Simulation summary

Formula, Space group, Functional, Remark, Energy of mixing from LaScO3 and LaYO3 in the P-6m2 structure [meV/atom]
La2YScO6, P-6m2, rSCAN, doubtful: it includes the strain energy of another functional's geometry, 16.96